First-principles data

According to DFT-PBEsol, Cu6CoNi (P-6m2) has a mean atomic volume of 11.0 Å3/atom.
At the SevenNet-0 (machine-learned potential) level, FeNiAl2 (P4/mmm) shows a mean atomic volume of 11.9 Å3/atom.